DFT results

Na2MnCoAs2 (P-4m2), +1.6% biaxial strain in the (110) plane by DFT (PBEsol) (remark: doubtful) -> a 3.907 Å, cell length c 7.101 Å, mass density 4.747 g/cc, average nearest-neighbor distance 2.570 Å, shortest Mn nearest-neighbour distance 2.380 Å, largest Mn–ligand distance in the first coordination shell 2.380 Å
Zr3Cu2Zn (Fd-3m, No. 227), 9 GPa by DFT (PBEsol) -> a 11.49 Å, mass density 8.165 g/cc, average nearest-neighbor distance 2.623 Å, shortest Zr nearest-neighbour distance 2.780 Å, largest Zr–ligand distance in the first coordination shell 3.186 Å, dilatation ΔV/V -6.114 %
chalcopyrite AgGaS2 (I-42d) by DFT (PBE) -> a 5.772 Å, cell length c 10.62 Å, mass density 4.538 g/cc, average nearest-neighbor distance 2.379 Å; vs experimental value: a = 5.755 Å, density = 4.58 g/cm³
PtPdNi2Si4 (Pm, No. 6), -1% (100) biaxial strain by DFT (PBE) -> a 5.456 Å, lattice constant b 3.414 Å, cell length c 5.817 Å, mass density 8.141 g/cc, average nearest-neighbor distance 2.333 Å, shortest Pt nearest-neighbour distance 2.409 Å
La2CdSnO6 (P21/c, No. 14) by DFT (PBEsol) -> a 8.297 Å, lattice constant b 5.698 Å, cell length c 5.978 Å, mass density 7.109 g/cc, average nearest-neighbor distance 2.146 Å, lattice parameter β (conventional cell) 90.15 °
MnFe2 (P-3m1, No. 164) by DFT (LDA) -> a 2.401 Å, cell length c 5.877 Å, mass density 9.432 g/cc, average nearest-neighbor distance 2.396 Å
ordered Ga0.8Al0.2P0.8As0.2 (Imm2, No. 44), +0.8% (001) biaxial strain by DFT (PBEsol) -> a 3.912 Å, lattice constant b 3.913 Å, cell length c 27.20 Å, mass density 4.026 g/cc, average nearest-neighbor distance 2.376 Å, shortest Al nearest-neighbour distance 2.375 Å
BeGeAs2 (R3m, No. 160) by DFT (LDA) -> a 3.792 Å, cell length c 18.48 Å, mass density 5.012 g/cc, average nearest-neighbor distance 2.276 Å
ordered Sn0.2Si0.3Ge0.5 (Cm, No. 8), -1.2% (100) biaxial strain by DFT (PBEsol) -> a 13.56 Å, lattice constant b 4.025 Å, cell length c 9.865 Å, mass density 4.818 g/cc, average nearest-neighbor distance 2.439 Å, shortest Si nearest-neighbour distance 2.390 Å
KSr3V4O12 (P2, No. 3) by PBE+U -> a 5.512 Å, lattice constant b 7.837 Å, cell length c 5.531 Å, lattice parameter β (conventional cell) 90.00 °
WO3 (P1, No. 1), -0.75% (001) biaxial strain by DFT (PBE) -> a 7.338 Å, lattice constant b 7.649 Å, cell length c 8.262 Å, mass density 5.915 g/cc, average nearest-neighbor distance 1.828 Å, shortest W nearest-neighbour distance 1.717 Å; vs experimental value: unstrained WO3 (P21/c): density = 7.16 g/cm³ (specific gravity)
ordered Hf0.5Ti0.5O2 (Pmn21, No. 31), -1.5% uniaxial deformation along [010] by DFT (PBEsol) -> a 3.877 Å, lattice constant b 6.115 Å, cell length c 9.352 Å, mass density 4.350 g/cc, average nearest-neighbor distance 1.881 Å, shortest Hf nearest-neighbour distance 1.940 Å; vs experimental value: unstrained Hf0.5Ti0.5O2 (Pbcn): density = 7.21 g/cm³